MgHf2ZrN4 (P4/mmm, no. 123)
functional: DFT-r2SCAN
smallest principal plasma frequency ħω_p: 6.57 eV
plasma frequency anisotropy ωp,mid/ωp,max along the principal axes: 1
solar absorption efficiency of a flat surface: 33 %
visible light transmittance of a film 10 nm thick: 72 %
localised surface plasmon Q factor (−ε1/ε2) for 633 nm light: 1.08
R at 633 nm: 54 %

MgCoIrS4 (Imma, no. 74), (121) face, NSP calculation
functional: DFT-r2SCAN
surface formation energy: 1.07 J m⁻²